Simulation summary

## calcium magnesium zinc oxide (CaMgZn2O4) [I-42m]
r²SCAN results
Pugh ratio (K/G): 3.89
longitudinal elastic wave velocity (vl): 5.82 km/s
transverse elastic wave velocity vt: 2.55 km/s
average acoustic velocity: 2.88 km/s
θ_Debye: 365 K
minimal lattice thermal conductivity (k_min): 1.1 W/(m·K)

## Ba-Sr-Mg compound Ba3Sr6Mg [P2_1/m]
r²SCAN results
V/N: 57.1 Å³ per atom